* a free-standing (001) film of 12 cation layers cut from monoclinic (P21/c) HfO2, bare: one-shot HSE06 on r²SCAN+rVV10 orbitals and geometries (remark: not checked against measurements) surface energy σ (mean of both faces) 1.62 J m-2, relative energy ΔE referenced to monoclinic P21/c bulk 222.4 meV per cation
* a free-standing (100) film of 6 cation layers cut from monoclinic (P21/c) Hf0.5Zr0.5O2, Hf and Zr in alternate planes, with 1 HCl taken up on each face per 27 Å² cell: r²SCAN+rVV10 (remark: not checked against measurements) surface energy σ (mean of both faces, relative to the crystal and free HCl at 0 K) 0.82 J m-2, relative energy ΔE taking the bulk m-phase (P21/c) and isolated HCl at 0 K as zero 233.5 meV per cation, binding energy per adsorbed HCl relative to the pristine film (negative for favorable binding) -2.134 eV
* freestanding ZrO₂ membrane with (111) faces and 8 cation layers, derived from the monoclinic P21/c polymorph, before adsorption: LDA on r²SCAN+rVV10 geometries (remark: not checked against measurements) surface energy σ (mean of both faces) 1.52 J m-2, relative energy ΔE referenced to monoclinic P21/c bulk 292.9 meV per cation, magnitude of the vacuum-level offset between the two faces 0.00 eV